DFT results

Calculations on ZB GaN containing 12.5% calcium and 12.5% titanium (cation basis) (fully relaxed Ga36Ca6Ti6N48 supercell, one special quasi-random structure) with HSE06 on r²SCAN+rVV10 geometries (remark: this method missed its lab check) yield a computed E_g (counting any defect levels) of 2.8 eV.
With HSE06, we obtain for a H–C defect pair (H_i–C_O) in monoclinic HfO2 (charge 0, spin 1/2, on the O site with 3 Hf at a mean 2.08 Å, about C1 symmetry, nucleus: O with 4 Hf at 2.15 to 2.26 Å, 2.86 Å from the atom with the most spin) (remark: this charge is never the stable one) an a_iso(¹⁷O) of -13.7 MHz, an anisotropic ¹⁷O hyperfine coupling constant b (A∥ = a + 2b) of -4.54 MHz, an oxygen-17 quadrupole coupling constant (QCC) of -0.66 MHz, a η of 0.72, a site spin magnetisation (Voronoi-cell integration) of 0.032 electrons and an atomic s spin population ρ_s (PAW sphere) of 0.002 electrons.
With r2SCAN, we obtain for an In atom (with a share of the trapped electrons; neighbours O at 2.12, 2.17, 2.23 and 2.30 Å; nearest metal In at 3.02 Å; 2.59 Å from the defect) at interstitial H (charge -1; as a hydroxyl; nearest metals In at 2.6 Å, In at 2.7 Å, In at 2.7 Å, In at 2.8 Å and In at 2.9 Å) in amorphous In2O3 (remark: not checked against measurements; a learned potential made the glass; it may ionize in a larger cell; metals trap two of the electrons, and in HSE06 such forms are almost never as stable as charge +1; without the cell's charged background, about 0.2 eV higher per unit of positive charge; with the core hole its sign may differ) an initial-state indium 1s core-electron binding energy minus its mean value in the film without defects of 0.33 eV and a defect-induced initial-state shift in the In 1s binding energy of the same atom of 0.27 eV.
Calculations on gas-phase RuO2F2 fragmenting into RuO2F and atomic fluorine with B2GP-PLYP-D3(BJ)//ωB97X-D3(BJ) (remark: not checked against measurements) yield a D_0 of 3.17 eV.
Calculations on the In–vacancy pair (VSi–InSi) in c-Si (charge -2, spin 1/2, about C2h symmetry, nucleus: Si with 4 Si at 2.36 to 2.38 Å, 3.94 Å from the atom with the most spin, mean of 4 alike) with PBEsol on HSE06 geometries yield a site spin magnetisation (Voronoi-cell integration) of 0.008 electrons.
Calculations on the gas-phase electron-impact dissociative ionization e + GaO(OH) → GaO⁺ + OH + 2e with ωB97M-V//ωB97X-D3(BJ) (remark: not checked against measurements; unsure, as CCSD(T) disagrees) yield a minimum energy thermochemically required for the reaction at 0 K of 13.46 eV.
With rev-vdW-DF2, we obtain for CH3C(CH3)O(ads) on Al3Ti(110) with Al termination (remark: this method missed its lab check on binding energies) a harmonic-oscillator adsorption free energy at 10 Pa, 200 °C of 0.22 eV, a harmonic-oscillator adsorption free energy at 10 Pa, 300 °C of 0.51 eV and a harmonic-oscillator adsorption free energy at 10 Pa, 400 °C of 0.79 eV.
Calculations on tricarbonyl(trimethylenemethane)ruthenium adsorbed on amorphous Si3N4 surface with 4.3 F atoms and 4.3 NH groups per nm² (slab cell with a surface area of 1.16 nm²) with r²SCAN+rVV10 (remark: not checked against measurements; one patch of a glass that a learned potential made; the slab has a lower form) yield a molecular adsorption energy (negative if bound) of -0.68 eV.
Calculations on interstitial N (N_i) diffusion in cubic TaC (#225) (P_N2 = 1 bar, hypothetical dilute solution with compound formation suppressed) with r²SCAN+rVV10 + harmonic transition-state theory on rescaled r²SCAN geometries and vibrations (remark: not checked against measurements) yield a log10 permeability in atoms/(m·s) at 100 °C of -47.9, a log10 permeability in atoms/(m·s) at 400 °C of -18.5 and a log10 permeability in atoms/(m·s) at 800 °C of -4.8.
Calculations on the gas-phase reaction La(OEt)3 → La(OH)(OEt)2 + C2H4 with transition-state theory on ωB97M(2)//PBE0-D3(BJ) (remark: not checked against measurements) yield a log10 of the HPL rate constant k∞ in s⁻¹ at 200 °C of -17.1, a log10 of the HPL rate constant k∞ in s⁻¹ at 300 °C of -11.7 and a log10 of the HPL rate constant k∞ in s⁻¹ at 400 °C of -7.8.
With transition-state theory on HSE06-D3(BJ)//r²SCAN+rVV10, we obtain for the reaction O-H* + SiHCl3 → O-SiCl3* + H2 on methylated amorphous SiO2 with 2.8 × 10¹⁴ Si-CH3/cm² and 1.4 × 10¹⁴ OH/cm² (SiOCH model) (A = 1.45 nm², P = 10 Pa) (remark: r2SCAN+rVV10 missed its lab check on sticking probabilities; one patch of a glass that a learned potential made; the slab may have a lower form; with estimated vibrations) a log10 of the rate constant from the adsorbed state in s⁻¹ at 250 °C of -3.6.
Calculations on the reaction CH3C(C)CHCCH3* + O* → CH3C(C)CHCCH2* + OH* on the Ru(0001) surface with RPBE//rev-vdW-DF2 (remark: not checked against measurements) yield an energy change of the surface reaction, each species adsorbed on its own of 0.47 eV.
With r²SCAN+rVV10, we obtain for polar Pca2₁ ZrO2 containing Ba on 6.25% of cation sites together with compensating O-site vacancies on 3.12% of O sites ((111) epitaxial film, +2% biaxial strain, alloy modeled by one Zr30Ba2O62 SQS) (remark: the polar phase is strongly distorted) a cell volume normalized per cation site of 35.07 Å³, an avg. polar displacement of anions vs. ideal fluorite lattice sites of 0.196 Å and a (σ_xx + σ_yy)/2 with z along the plane normal, tensile positive of 2.7 GPa.
With r2SCAN, we obtain for an O atom (bonded to 3 In; to 3 In and 1 Zn without the defect; 2.51 Å from the defect) at an O vacancy (charge 0; the missing O was bonded to 2 In and 1 Ga; nearest metals Ga at 1.5 Å, In at 1.8 Å, In at 2.5 Å, Ga at 3.4 Å and Zn at 3.5 Å) in non-crystalline In–Ga–Zn oxide with [In]:[Ga]:[Zn] = 3:1:2 (remark: not checked against measurements; a learned potential made the glass; with the core hole its sign may differ) an initial-state oxygen 1s core-electron binding energy minus its mean value in the film without defects of -0.30 eV and a defect-induced initial-state shift in the O 1s binding energy of the same atom of 0.21 eV.
With r2SCAN, we obtain for an O atom (bonded to 1 In, 2 Ga and 1 Zn; 2.85 Å from the defect) at interstitial H (charge +1; as a hydroxyl; nearest metals Zn at 2.3 Å, In at 2.5 Å, Zn at 2.6 Å, Ga at 2.6 Å and Zn at 2.8 Å) in amorphous InGaZnO4 (remark: such values missed their lab check; a learned potential made the glass) a C_Q (e²qQ/h) of ¹⁷O of -2.08 MHz and a quadrupole asymmetry parameter η of 0.72.
With r²SCAN-D4//ωB97X-D3(BJ), we obtain for the gas-phase dissociative electron attachment e⁻ + SnCl3(OPh) → SnCl2(OPh) + Cl⁻ (remark: not checked against measurements) a minimum energy thermochemically required for the reaction at 0 K of -0.31 eV.
With r²SCAN+rVV10, we obtain for the reaction Mo(cht)(CO)3 → C10H7MoO3* + H* (by C-H scission; Mo(cht)(CO)3 = tricarbonyl(cycloheptatriene)molybdenum) at a full inhibitor layer of (dimethylamino)trimethylsilane (bound by SiMe3(NMe2) → SiC5H14N* + ½ H2; 2.0 per nm²) on pristine W(110) (slab cell with a surface area of 1.48 nm²) (remark: the inhibitors move aside, over an unknown barrier) a Bader charge of the reacting W atom at the transition state of 0.33 e, a Bader charge of the reacting C atom at the transition state of -0.31 e and a Bader charge of the reacting H atom at the transition state of -0.16 e.
With PBEsol (partly with r²SCAN force constants) + T-matrix and Boltzmann transport, we obtain for a C atom occupying an O lattice site (CO) in wurtzite ZnO (defect conc. 1E20/cm³, zero charge, 2 unpaired e⁻) (remark: the same calculation in r2SCAN missed its lab check; leaves out scattering by the defect's spin or reorientation; the change in the bonds probably reaches beyond the atoms calculated; from a small supercell, whose images affect the defect strongly) a mean phonon relaxation rate due to defect scattering at 1.5 THz of 4.4 ns⁻¹, a mean phonon relaxation rate due to defect scattering at 2 THz of 14 ns⁻¹, a mean phonon relaxation rate due to defect scattering at 3 THz of 24 ns⁻¹ and a mean phonon relaxation rate due to defect scattering at 4 THz of 18 ns⁻¹.
Calculations on F_i in a-In-Ga-Zn-O (In:Ga:Zn = 10:1:1) (site-averaged, Fermi level at the conduction band minimum (n-type limit), ½F2 reference) with HISS (remark: a learned potential made the glass; not checked against measurements) yield a defect formation energy, q = -1 of -3.46 eV.
Calculations on a H–vacancy defect pair (H_i–V_N) in hexagonal GaN (charge +1, spin 1/2, about Cs symmetry, nucleus: N with 4 Ga at 1.90 to 1.95 Å, 4.76 Å from the atom with the most spin) with HSE06 (remark: this charge is never the stable one) yield an isotropic ¹⁴N hfcc of 8.79 MHz, a ¹⁴N anisotropic hyperfine constant b (A∥ = a + 2b) of 1.32 MHz, a ¹⁴N NQCC of 0.23 MHz, a η of 0.34, a site spin magnetisation (Voronoi-cell integration) of 0.026 electrons and an atomic s spin population ρ_s (PAW sphere) of 0.003 electrons.
With PBEsol ΔSCF on r²SCAN+rVV10 geometries, we obtain for a Cl atom (bonded to Ta, and to Ir of the surface; one of 4 alike) of intact adsorbed TaCl5 on bare Ir(111) surface (adsorbed at a surface density of 0.98 × 10¹⁴ per cm²) (remark: not checked against measurements) a core-level shift (CLS) of Cl 2p3/2, after addition of the surface's pre-adsorption work function, with respect to Cl bonded to Ta and 2.27 Å from its heavy neighbour in the free TaCl5 molecule of -2.24 eV.
Calculations on an isolated neutral Cr–Mn atom pair (lowest-lying state found, classical elastic scattering, repulsive part of the interaction, vs. relative kinetic energy) with scalar-relativistic LDA (remark: not checked against measurements) yield a momentum-transfer cross section at 100 eV of 2.74 Å², a momentum-transfer cross section at 300 eV of 1.75 Å², a momentum-transfer cross section at 1000 eV of 0.986 Å² and a momentum-transfer cross section at 3000 eV of 0.508 Å².
Calculations on MeOH adsorbed on Ge(100)-(2×1), with one H on each dimer atom (undissociated, 0.78 molecules/nm²) with RPBE-D3//r²SCAN+rVV10 (remark: not checked against measurements) yield an adsorption energy E_ads (negative = exothermic) of -0.25 eV.
With ωB97M-V/C-PCM//B3LYP-D4, we obtain for Ge–H bond cleavage by F⁻ in the germanium cluster model GeH(GeH3)(OH)–H in aqueous solution (with 3 extra explicit water molecules and 1 M etchant, via an associative route) (remark: this method missed its lab check; no saddle was found, so a constrained structure stands in for it) a G_rel(TS2) at 25 °C (Ge–H bond rupture, isolated reactants = 0) of 138.2 kJ mol⁻¹.
Calculations on a Mo atom (in F5Mo; bonded to 5 F, and to O of the surface) of reacted MoF6 (split into F5MoO (with O from the slab, on Ti) and F (on Ti)) on (001)-oriented anatase TiO2 after surface hydroxylation (4.7 × 10¹⁴ terminal OH groups/cm²) (adsorbed at a surface density of 0.78 × 10¹⁴ per cm²) with r²SCAN on r²SCAN+rVV10 geometries (remark: the real surface's full reconstruction is left out; other products may be lower; less sure, as electrons probably drifted into a level that the hole pulls down) yield an atoms-in-molecules (AIM) charge on Mo with the core vacancy present and its charge counted of 2.71 e and a gain in QTAIM electron population of the adsorbate due to the core hole (exaggerates the charge transfer) of 0.90.
With transition-state theory on ωB97M-V//PBE0-D3(BJ), we obtain for the gas-phase reaction Al(NEt2)3 + H2S → Al(NEt2)2(SH) + HNEt2 (remark: not checked against measurements; the reactants first form a complex; the barrier from the reactants' complex may be much higher) a log10 of the effective first-order rate constant in s⁻¹ for 100 Pa of coreactant at 200 °C of 2.8, a log10 of the effective first-order rate constant in s⁻¹ for 100 Pa of coreactant at 300 °C of 2.6 and a log10 of the effective first-order rate constant in s⁻¹ for 100 Pa of coreactant at 400 °C of 2.5.
With transition-state theory on r²SCAN+rVV10, we obtain for the reaction SiH3CH3(g) → SiH2CH3* + H* (dissociative adsorption) at neighbouring atoms of two dimers in one row (bare Ge and bare Ge) on clean Si(001)-(2×1) (lateral cell area of 2.36 nm²) (remark: this method missed its lab check on barriers; a state with two lone dangling bonds may have a lower, spin-polarized form) a log10(k/s⁻¹) from the adsorbed state at 800 °C of 9.4 and a log10(k/s⁻¹) from the adsorbed state at 1000 °C of 9.9.
With RPBE on rescaled r²SCAN geometries, we obtain for a free-standing 0.79 nm diameter [100] nanowire of cubic Ta (#229) (9-atom repeat unit) (remark: functionals differ widely on its moments; its moments gain little, and may vanish with more k-points) a Fermi-level DOS per atom of 1.62 states/(eV atom).
Calculations on SnO2 (P42/mnm) with P on 4.17% of the Sn sites (1.1×10²¹ cm⁻³) (periodic array of neutral dopants, at the undoped r2SCAN lattice, no spin-orbit coupling) with r2SCAN (remark: the same calculation in HSE06 missed its lab check) yield an increase in the optical gap ΔE_g,opt (undoped host, rigid bands, equal electron density) of 1.486 eV, a rigid-band conductivity effective mass of the pure host at the same free-electron density of 0.405 m_e and a rigid-band unscreened plasma energy of the pristine host at equal electron density of 1.98 eV.
Calculations on off-center O on Rh's site in cubic Rh (#225) with r²SCAN + defect scattering theory yield a residual resistivity per atomic percent in the dilute limit of 3.89 μΩ cm per at.%.
Calculations on the elementary step Ta(NH3)I2* → Ta(NH2)(HI)I* on the N termination of ε-TaN(10-11) with harmonic transition-state theory on RPBE//rev-vdW-DF2 (remark: the barrier may be far too high, as the path may not begin at the reactant's lowest pose; only an estimate, as no saddle converged) yield a decadic logarithm of the forward rate coefficient in s⁻¹ at 200 °C of -6.4, a decadic logarithm of the forward rate coefficient in s⁻¹ at 300 °C of -3.2, a decadic logarithm of the forward rate coefficient in s⁻¹ at 400 °C of -0.9 and a log10 of the reverse rate constant in s⁻¹ at 300 °C of 8.0.
With rev-vdW-DF2, we obtain for CH3I/RhSi(011) (MnP-type, Si-terminated, axes b < a < c) (remark: this method missed its lab check) an E_ads (negative if bound) of -0.68 eV and a formation energy relative to CH4(g), HI(g) and H2(g) of -0.02 eV.